r2SCAN+rVV10 run on hydroxylated monoclinic HfO2(-111) slab with a terminal OH density of 2.3 nm⁻² and a bridging OH density of 2.3 nm⁻², MoO2Cl2 adsorbed on a full inhibitor layer of aniline (bound by aniline + OH* → C6H6N* + H2O; 4.6 per nm²), 1.31 nm² supercell finished: closest approach of the molecule's Mo to any inhibitor H atom = 3.12 Å, Δz of the precursor's Mo from the undisturbed layer's top heavy atom, positive above it = 2.9 Å, q_Bader of the adsorbed molecule = -0.03 e